RPBE predicts that a regular Si-N bond near the interface of nitrided SiO2 on Si(001) (0.0 Å into the amorphous SiO2 from interface 2, total charge 0, reaction: Si-N + H2 → Si-H + H-N) (remark: one path at one site in one model; not checked against measurements) has an E_a (forward) of 1.53 eV, a reverse reaction barrier of 1.01 eV and an energy difference between final and initial states, E_f − E_i of 0.53 eV.